Calculated properties

## BeAs2 in C2/c, Be migration by the vacancy mechanism, path: the easiest
r²SCAN on a learned potential's paths results
migration barrier E_m: 1.92 eV

## Ca5SeS4 in C2/m, monoclinic, Li atom occupying a Ca lattice site, 4i site at (0.4, 0, 0.6)
r²SCAN with HSE06 band edges results
remark: further charges may be stable
ZPL energy for electron capture by the 0 charge state: 2.67 eV
E_rel (e⁻ capture at q = 0): 0.51 eV
average vibrational quantum for electron capture by a centre of charge 0: 27 meV
HR factor S, lower limit (e⁻ capture, charge state 0): 18.8
classical electron capture barrier for charge state 0: 2.27 eV
photoluminescence peak energy for radiative recombination of a conduction-band electron with the defect in charge state 0: 2.16 eV